| Crystal | Space group | System | Theory | Remark | Result |
|---|---|---|---|---|---|
| interstitial hydrogen in amorphous indium gallium zinc oxide (In:Ga:Zn = 10:1:1) | - | q = +1, O–H group with O–In = 2.12, 2.27, 2.31 Å and H···O = 1.63 Å to the next O | r2SCAN meta-GGA | a learned potential made the glass; this method's wavenumbers just missed their lab check | ω(O-H), harmonic stretch 2976 cm⁻¹; O–H bond distance 1.002 Å; QB(H) 0.63 e |
| ZnInGaO4 | #160 | Au dopant on an In site (Au_In) | r2SCAN meta-GGA | the spin is unsure | no. of unpaired electrons for defect charge +2 0.0; no. of unpaired electrons for defect charge +1 1; no. of unpaired electrons for defect charge 0 0.0; no. of unpaired electrons for defect charge -1 1; on-site magnetic moment of Au in the +1 charge state, integrated over the PAW sphere 0.36 Bohr magnetons; on-site magnetic moment of Au in the -1 charge state, integrated over the PAW sphere 0.53 Bohr magnetons |
| amorphous Ga-Zn oxide (Ga:Zn = 1:1) | - | Ga atom (bonded to 4 O; 3.94 Å from the defect) at interstitial H (charge -1; as H on metal; nearest metals Zn at 1.7 Å, Zn at 1.9 Å, Ga at 2.4 Å, Ga at 3.2 Å and Zn at 3.3 Å) | LAK on r2SCAN geometries | such values missed their lab check; a learned potential made the glass; usually not the lowest form at this charge | gallium-71 quadrupolar coupling C_Q -20.3 MHz |
| Σ7 (321)[-111] symmetric tilt grain boundary in diamond-cubic Ge | - | - | r2SCAN meta-GGA | - | shortest Ge-Ge distance 2.40 Å |
| silicon-doped tetragonal-phase HfO2 (P42/nmc), doping level 6.25% of cation sites | - | in-plane cell vectors of the polar phase's (001) plane scaled by 0% biaxial strain, own orientation of lowest energy, one special quasi-random Hf30Si2O64 cell | r2SCAN meta-GGA | the same calculation in r2SCAN+rVV10 missed its lab check; the tetragonal cell is distorted, and is tetragonal only on average | ΔE relative to the polar Pca2_1 film -14.7 meV per formula unit |
| amorphous SiO2 with 4.1 OH per nm² | - | reaction [CH2O3S]H* + RuO4 → [CH2O3S]ORuO2(OH)* at a full inhibitor layer of methanesulfonic acid (bound by MeSO3H + OH* → CH3SO3* + H2O; 3.4 per nm²), 1.45 nm² cell | r2SCAN+rVV10 | an unconfirmed saddle; one patch of a glass that a learned potential made; the slab has a lower form | Bader partial charge on the reacting C atom in the transition-state structure -0.24 e; Bader partial charge on the reacting H atom in the transition-state structure 0.48 e |
| a free-standing (-111) film of 6 cation layers cut from monoclinic (P21/c) Hf0.5Zr0.5O2 | - | Hf and Zr in alternate planes, bare, doped with 1 Ge for Hf per 44 Å² cell, dopants in the second cation layer | r2SCAN+rVV10 | not checked against measurements; the k-mesh can miss a band edge | IE (dopant-side face) 6.74 eV; IE (face away from the dopants) 6.84 eV; EEA at the dopant-side face 2.80 eV; depth of the conduction band minimum below the vacuum level of the far face 2.90 eV; calculated electronic band gap (counting any surface states) 3.9 eV |
| Cu(100)-supported Bi2 cluster | - | most stable flat-lying geometry | r2SCAN+rVV10 | - | min. d(Bi–Bi), intracluster 3.07 Å; shortest adsorbate–Cu(surface) distance 2.63 Å; qB(cluster) 0.16 e; ms of the cluster (Hirshfeld, net) 0.0 Bohr magnetons; adhesion energy relative to the free cluster frozen in its supported geometry (positive = bound) 5.18 eV |
| CH2F2/fluorinated α-Al2O3(0001) (15.3 bridging F nm⁻²) | - | 0.73 intact molecules per nm² | RPBE-D3//r2SCAN+rVV10 | not checked against measurements | energy of adsorption, negative when adsorption is favorable -0.14 eV |
| CuPd | #221 | slip along [001] on the (100) plane | RPBE on r2SCAN geometries | not checked against measurements | unstable stacking energy, atoms relaxed only perpendicular to the fault plane 1064 mJ/m² |
| (Mg, Si)-codoped w-AlN with Mg on 8.33% and Si on 8.33% of cation sites | - | stress-free, Al40Mg4Si4N48 SQS supercell, one configuration | r2SCAN+rVV10 | - | average Born dynamical charge of Al transverse to the c axis 2.54 e; mean c-axis Born effective charge of Al 2.69 e; average Born dynamical charge of Mg transverse to the c axis 1.81 e; mean c-axis Born effective charge of Mg 1.95 e; average Born dynamical charge of Si transverse to the c axis 3.09 e; mean c-axis Born effective charge of Si 3.22 e |
| isolated Rb⁰–Pt⁰ atom pair | - | lowest-lying electronic state obtained | scalar-relativistic r2SCAN | - | highest occupied molecular orbital energy at a separation of 1.4 Å -3.26 eV; highest occupied molecular orbital energy at a separation of 1.5 Å -3.33 eV; highest occupied molecular orbital energy at a separation of 1.6 Å -3.42 eV; highest occupied molecular orbital energy at a separation of 1.8 Å -3.67 eV; highest occupied molecular orbital energy at a separation of 2 Å -3.97 eV; highest occupied molecular orbital energy at a separation of 2.2 Å -4.18 eV |